First-principles data

The (112̄0) face of rhombohedral Ca₄N₂BrI [R3̄m] (5.6 Å thin film) was studied in PBEsol, where its γ_surf equals 0.8 J/m^2.
Within r2SCAN, the (111) surface of Rb2PdI6 [Fm-3m] (6.4 Å film) is found to have a γ_surf of 0.1 J/m^2.
Within BEEF-vdW, the (100) face of tetragonal LaTaGe [P4/nmm] (8.1 Å thin film) (remark: doubtful: it includes the strain energy of another functional's geometry) is found to have a γ_surf of 1.5 J/m^2.
Within MEAM (force field), the (101̄0) face of hexagonal Ti₂Al [P6₃/mmc] (7.8 Å thin film) is found to have a γ_surf of 1.8 J/m^2.
The (110) face of tetragonal TiWCr₂N₂ [P4mm] (4.1 Å thin film) was studied in PBEsol, where its γ_surf equals 2.2 J/m^2.
Within PBEsol, the (001) face of tetragonal Ta₂Al [I4₁/amd] (19.4 Å thin film) is found to have a γ_surf of 2.3 J/m^2.
The (110) face of orthorhombic CaPtAl₄ [Cmcm] (12.1 Å thin film) was studied in HISS (remark: doubtful: it includes the strain energy of another functional's geometry), where its γ_surf equals 1.4 J/m^2.
Within PBEsol, the (100) surface of Zr5TiC6 [C2/m] (13.8 Å film) is found to have a γ_surf of 1.7 J/m^2.
The (112̄0) face of trigonal HgZn₂S₃ [P3m1] (7.8 Å thin film) was studied in r2SCAN, where its γ_surf equals 0.4 J/m^2.
The (110) face of tetragonal CdHgTe₂ [I4̄2d] (6.9 Å thin film) was studied in MACE-MPA-0 (machine-learned potential), where its γ_surf equals 0.1 J/m^2.
The (0001) face of rhombohedral NiGeO₃ [R3̄] (18.2 Å thin film) was studied in r2SCAN, where its γ_surf equals 1.0 J/m^2.
Within PBEsol, the (100) face of tetragonal Fe₄Pd₄Ni [I4/mmm] (8.0 Å thin film) is found to have a γ_surf of 2.1 J/m^2.
Within r2SCAN, the (010) face of monoclinic HfNbTi₂C₄ [Cm] (4.7 Å thin film) is found to have a γ_surf of 3.8 J/m^2.
Within PBEsol, the (100) face of monoclinic AcHO₂ [P2₁/m] (8.7 Å thin film) is found to have a γ_surf of 0.5 J/m^2.
The (010) surface of Ag2TeS2Se [Cmc21] (8.4 Å film) was studied in PBEsol, where its γ_surf equals 0.1 J/m^2.
Within PBEsol, the (010) face of monoclinic Pb₄SnSe₄Te [Cm] (4.3 Å thin film) is found to have a γ_surf of 0.3 J/m^2.